Computed values

According to r2SCAN+rVV10, β-Si3N4(10-10) with 4.5 NH2 and 4.5 NH per nm², after replacing 1.5 NH2 per nm² by Cl (1.32 nm² cell) has an E_v of the slab's upper half relative to E_vac of -5.31 eV and a lowest empty level of the top half of the slab, measured from vacuum of -0.92 eV. At the HSE06//r2SCAN+rVV10 level, a rutile-type GeO2(110) slab with 0.9 HBr per nm² adsorbed on its originally bare surface (1.07 nm² cell) (remark: sensitive to the slab's thickness) shows an E_v of the slab's upper half relative to E_vac of -8.52 eV and a lowest empty level of the top half of the slab, measured from vacuum of -5.45 eV. According to HSE06//r2SCAN+rVV10, diamond(111), with one H on each top C atom, after adsorbing 4.6 H per nm² (0.88 nm² cell) (remark: a rebuilt layer, which a real surface needn't reach; r2SCAN+rVV10 missed its lab check on level shifts) has an E_v of the slab's upper half relative to E_vac of -4.29 eV and a lowest empty level of the top half of the slab, measured from vacuum of -0.74 eV.